Calculations on a surface Ru atom (bonded to 9 Ru, and to 2 C and Pt of the adsorbate; 0.2 Å above the adsorbate-free surface's top heavy atom) beside intact adsorbed Pt(MeCp)Me3 on bare Ru(0001) (coverage 0.99 per nm²) with PBEsol ΔSCF on r²SCAN+rVV10 geometries (remark: its lab check passed, but had no case like this; partly dissociated, with a bond stretched by over 18%; at best metastable, as a reacted form is lower) yield a core-level Ru 3d5/2 binding energy (from the Fermi level, calibrated to one measured line) of 279.80 eV and a core-level Ru 3d5/2 binding-energy shift (relative to the substrate's own line) of -0.19 eV.
With HSE06, we obtain for an O vacancy with added N near the interface of amorphous HfO2 on amorphous InGa3Zn2O8 (2.5 Å into the amorphous InGa3Zn2O8 from interface 1) (remark: one site in one model; includes a wider rearrangement of the stack; a lower structure may be missing; its depth differs with its charge; not checked against measurements) a binding energy (positive if bound) relative to a free N atom (Fermi level at the VBM of amorphous InGa3Zn2O8) of 7.37 eV and a binding energy (positive if bound) relative to a free N atom (Fermi level at mid-gap of amorphous InGa3Zn2O8) of 4.51 eV.